{"formula": "Ba4TiP4", "sg": "P-43n", "xc": "PBEsol-1/2", "PBEsol-1/2 lowest direct band gap minus fundamental band gap [eV]": 0.00}
{"formula": "ferroelectric lithium metatantalate", "sg": "R3c, No. 161", "xc": "PBEsol-1/2", "PBEsol-1/2 lowest direct band gap minus fundamental band gap [eV]": 0.02}
{"formula": "BaThN₂", "sg": "R3̄m, No. 166", "xc": "PBEsol-1/2", "PBEsol-1/2 lowest direct band gap minus fundamental band gap [eV]": 0.00}
{"formula": "tellurium pentoxide", "sg": "P2₁, No. 4", "xc": "PBEsol-1/2", "PBEsol-1/2 lowest direct band gap minus fundamental band gap [eV]": 0.10}
{"formula": "Zn₂Ge₃O₈", "sg": "P4₃32, No. 212", "xc": "PBEsol-1/2", "PBEsol-1/2 lowest direct band gap minus fundamental band gap [eV]": 0.00}